Simulation summary

a hydrogen-like model (on r2SCAN+rVV10's band mass) gives the point defect Li_Ge in Ge2As2Se5 (P-3m1, No. 164) (remark: a hydrogen-like estimate) an acceptor CTL w.r.t. VBM of 0.00 eV and an energy separation between the deepest defect level and the nearest band edge of 0.00 eV.